Simulation summary

Bi1 Cr4 Li1 O8 in No. 119, [100] axis strained uniaxially by +2.4% | PBEsol | c-axis lattice parameter: 8.233 Å | theoretical density: 5.897 g/cm3 | avg. NN distance r_NN: 2.002 Å | shortest bond length from Bi to its first coordination sphere: 2.162 Å | distance from bismuth to the furthest atom in its first coordination sphere: 2.177 Å | average lateral strain: -1.043 %
Tl3Ge in P63/mmc | PBEsol | average volume per atom: 25.9 Å^3/atom